First-principles data

amorphous Ga-Zn oxide (Ga:Zn = 1:2), Zn atom (bonded to 5 O at 1.99 to 2.13 Å), defect-free, quenched sample 1
functional: LAK on r2SCAN geometries
remark: such values missed their lab check; a learned potential made the glass
⁶⁷Zn C_Q: 14.2 MHz

face-centred cubic Rh(001) / Cl / face-centred cubic Rh(001) stack with Cl at 6.9 × 10¹⁴ cm⁻², bottom-to-top order, close-packed directions parallel
functional: DFT-PBEsol
remark: the same calculation in r2SCAN missed its lab check; an idealized interface; the parted faces rebuild
minimum work of separation: 1.78 J/m²

isolated slab with 3 metal-atom layers built from bulk non-polar Pbcn ZrO2 in the (110) orientation, hkl relative to a 5.0 Å × 5.6 Å × 5.2 Å cell, unpassivated
functional: r2SCAN+rVV10
remark: not checked against measurements; the Pbcn crystal isn't quite a minimum; it may have no barrier to the lower form; only metastable; the k-mesh can miss a band edge
average ionization potential of the two surfaces: 6.33 eV
mean of the top- and bottom-surface EAs: 2.12 eV
calculated E_gap (counting any surface states): 4.2 eV

monoclinic HfO2 (space group P21/c), F on O's site next to interstitial H, on the O site with 4 Hf neighbours at a mean 2.20 Å, net spin 1 μB at charge -1 and 0 μB at charge -2, in a metastable form at charge -1
functional: HISS
remark: it has rearranged away from the named sites; one charge is never the lowest (negative U); such values missed their lab check
vertical defect-to-conduction-band transition energy, initial charge -2: 1.66 eV

Pd5B2 (space group C2/c)
functional: optB88-vdW//rev-vdW-DF2
remark: not checked against measurements; counts from a falsely ferromagnetic state of an element
harmonic formation enthalpy at 298 K: -0.234 eV atom⁻¹

CHCHCHC adsorbate on CoSi2(111), Si-terminated
functional: RPBE//rev-vdW-DF2
remark: the same calculation in rev-vdW-DF2 missed its lab check
E_f (vs. CH4(g), H2(g)): 6.24 eV

zinc-blende InP, V_P, total magnetization (μB): 1 for q = +2, 0 for q = +1
functional: DD-r2SCAN
remark: one charge is never the lowest (negative U)
generalised configuration coordinate offset ΔQ between the +2 and +1 charge states: 10.92 amu^½ Å
maximum displacement of any atom between the q = +2 and q = +1 geometries: 0.67 Å

α-PdCl2 (110), top Pd atom (originally bonded to 4 Cl), 1.55 nm² supercell
functional: r2SCAN+rVV10
Bader atomic charge of Pd: 0.69 e
length of the shortest bond between Pd and a surface atom: 2.31 Å

gas-phase reaction CH3CH(CH3)NCCHNC(CH3)CH3 → CH3C(CH3)NCHCN + CH3CHCH3
functional: a collision-limit estimate on ωB97M-V//PBE0-D3(BJ) with Lindemann falloff
remark: not checked against measurements
lg(k_upper / s⁻¹) at 300 °C, 100 Pa of N2: 3.6

polar o-HfO2 with 6.25% of the cations replaced by Ti, (111) epitaxial film, 0% biaxial strain, alloy modeled by one Hf30Ti2O64 SQS
functional: DFT-r2SCAN
remark: not checked against measurements
tr(ε^S)/3 (static, relative): 24.0
static dielectric constant normal to the film at fixed strain: 23.7
tr(ε_∞)/3: 4.84
clamped static relative permittivity along a (long axis): 20.9
strain-clamped static dielectric constant ε_bb: 26.3
ε_cc(0) at fixed strain, c being the polar axis: 24.9

gaseous Sn(NMe2)⁻, triplet, anion of: (dimethylamido)tin
functional: ωB97X-D3(BJ)
q_Hirshfeld(Sn): -0.51 e
Hirshfeld charge on the NMe2 ligand: -0.49 e
net Hirshfeld spin population at the Sn site: 1.78
Hirshfeld ρ_spin(NMe₂): 0.22

the gas-phase reaction Si(NHiPr)(OMe)3 → Si(OMe)3 + NHiPr
functional: ωB97M-V//PBE0-D3(BJ)
remark: not checked against measurements
DH_298 (bond dissociation enthalpy): 467.3 kJ mol⁻¹
free energy change ΔG for the reaction at 298 K, 1 bar: 408 kJ mol⁻¹
free energy change ΔG for the reaction at 500 K, 1 bar: 365 kJ mol⁻¹
free energy change ΔG for the reaction at 700 K, 1 bar: 323 kJ mol⁻¹

cubic In2O3, Pb_In, 24d site, 6-fold O coordination, mean distance 2.19 Å
functional: DFT-r2SCAN
remark: this charge state isn't settled
nearest-neighbour distance d_NN of Pb (neighbour: O), charge 0: 2.22 Å
Pb displacement from the ideal lattice site, charge state 0: 0.02 Å

a-InGaZnO (In:Ga:Zn = 1:3:6) with one O atom replaced by F, E_F = E_C, with ½F2 and ½O2 as reference states
functional: HSE06 (relaxed in HSE06)
remark: a learned potential made the glass; not checked against measurements; some of its traps are shallow in r2SCAN, and may ionise in a larger cell
standard deviation of the defect formation energy across sites (q = -1): 0.37 eV

the aqueous cleavage of the Si-O bond of SiF3-OSi(NH2)3 (a cluster model of silicon oxynitride) by F⁻, 3 further explicit waters, etchant at 1 mol/L, associative path
functional: PBE0-D3(BJ)/SMD//B3LYP-D4
remark: this method missed its lab check
ΔG‡ of TS4 (Si–O bond scission) measured from the separated reactants at 25 °C: 22.2 kJ mol⁻¹
G(product complex) − G(separated reactants) at 25 °C: -17.7 kJ mol⁻¹

α-Al2O3 (space group R-3c), interstitial Rh, net spin 0 μB at charge +3 and 1 μB at charge +2, in a metastable form at charge +3
functional: HISS
remark: such barriers missed their lab check, and real ones can be far lower
ΔE_b for e⁻ capture (Marcus), initial charge state +3: 2.14 eV
classical activation energy for hole capture at charge +2, from the CC diagram: 0.74 eV
Marcus-theory energy barrier to hole capture, initial charge +2: 0.58 eV